According to DFT (r2SCAN), PdPt$_{14}$Sb [Cmmm] has a unscreened plasma energy of free electrons of 6.61 eV, a least unscreened plasma energy over polarisations of 5.85 eV, a lowest plasmon of 22.33 eV, a plasmonic quality −ε1/ε2 at 633 nm of 1.0, a sunlight absorbed by an opaque piece of 22 % and a daylight through a 10 nm film of 22 %.
At the DFT (r2SCAN) level, Cu$_{5}$Pt$_{5}$Y$_{2}$ [Pmmm] shows a unscreened plasma energy of free electrons of 4.17 eV, a least unscreened plasma energy over polarisations of 3.54 eV, a plasmonic quality −ε1/ε2 at 633 nm of 0.16, a sunlight absorbed by an opaque piece of 37 %, a daylight through a 10 nm film of 19 % and a width of hyperbolic range of 0.00 eV.